Simulation summary

ZnPdHf6 (Pm-3) by r2SCAN+rVV10 → total magnetic moment per atom 0.0 μ_B/atom
Mo2CaS3 (P-1) by r2SCAN → total magnetic moment per atom 0.0 μ_B/atom
GaIr2Ta2As (I-42d) by r2SCAN → total magnetic moment per atom 0.0 μ_B/atom
ordered Hf0.5Ti0.5O2 (Pmma) by r2SCAN+U → total magnetic moment per atom 0.0 μ_B/atom
Zn3Cs4As2S2 (Pccm) by HSE06+D3 → total magnetic moment per atom 0.0 μ_B/atom
Pt3Au (R3m) by r2SCAN (remark: the magnetic order is undecided) → total magnetic moment per atom 0.2 μ_B/atom
BiAlAgY4Ca (Ima2) by r2SCAN → total magnetic moment per atom 0.0 μ_B/atom
WTa (Cmmm) by r2SCAN+rVV10 → total magnetic moment per atom 0.0 μ_B/atom
CdCu2GeSeS3 (Cm) by HSE06 → total magnetic moment per atom 0.0 μ_B/atom
PbCdTeO6 (P312) by r2SCAN+rVV10 → total magnetic moment per atom 0.0 μ_B/atom
Cu2WTe4 (Pban) by r2SCAN+rVV10 → total magnetic moment per atom 0.0 μ_B/atom
BaTe (Cmcm) by HSE06+D3 → total magnetic moment per atom 0.0 μ_B/atom
ordered Cd0.75Zn0.25S (P-43m) by r2SCAN → total magnetic moment per atom 0.0 μ_B/atom
ordered SrGa0.5Al0.5 (R3m) by r2SCAN+rVV10 → total magnetic moment per atom 0.0 μ_B/atom
Ag8C31N24S (P1) by r2SCAN+D4 → total magnetic moment per atom 0.0 μ_B/atom
Ag2BaSiTe4 (I222) by r2SCAN+rVV10 → total magnetic moment per atom 0.0 μ_B/atom